Calculated properties

We ran r2SCAN meta-GGA on V3AuC (Pm-3m) and found that its density is 9.30 g/cm³, its cohesive energy is 5.39 eV/atom and its states at Fermi level is 0.31 per eV per atom.